First-principles data

the reaction Ru(tmm)(CO)* → Ru(CO)* + tmm* on Al-terminated RuAl(100), tmm: trimethylenemethane | rev-vdW-DF2 (remark: DFT didn't follow the whole path; an earlier saddle may be higher) | length of the breaking Ru-C bond in the transition state 4.03 Å | abs(ν$_{imag}$) at the TS, rigid slab 39 cm-1 | net QTAIM charge on the adsorbate in the transition state -3.16 e | ZPE(TS) − ZPE(reactant state) -0.04 eV
ligand-dissociation step Ru(CH$_3$C(CH)C(CH$_2$)CH$_3$)* ⟶ Ru* + CH$_3$C(CH)C(CH$_2$)CH$_3$* at the Ru(0001) surface | rev-vdW-DF2 | length of the breaking Ru-C bond in the transition state 2.23 Å | abs(ν$_{imag}$) at the TS, rigid slab 109 cm-1 | net QTAIM charge on the adsorbate in the transition state -0.61 e | ZPE(TS) − ZPE(reactant state) -0.05 eV
scission of chemisorbed Ru(CO)$_5$ into adsorbed Ru(CO)$_4$ and adsorbed CO on CsCl-type RuSi(110) with Ru/Si termination | rev-vdW-DF2 (remark: it probably has a faster way to split; further bonds break past the saddle) | length of the breaking Ru-C bond in the transition state 2.48 Å | abs(ν$_{imag}$) at the TS, rigid slab 43 cm-1 | net QTAIM charge on the adsorbate in the transition state -0.52 e | ZPE(TS) − ZPE(reactant state) 0.00 eV